Calculated properties

## pristine TiN(100) against an amorphous SiO2 surface carrying 4.1 OH groups per nm², initial uptake of trimethylaluminium with no inhibitor, precursor at 10 Pa
transition-state theory on rev-vdW-DF2//r2SCAN+rVV10 (no better than guessing on published processes) results
remark: this method missed its lab check on sticking probabilities; first steps on ideal surfaces, not a film's selectivity; one patch of a glass that a learned potential made; the slab has a lower form; this approach missed its lab check on selectivity; uptake on TiN(100) may be too high
log10 of the uptake rate on TiN(100) over that on SiO2 (150 °C): 0.0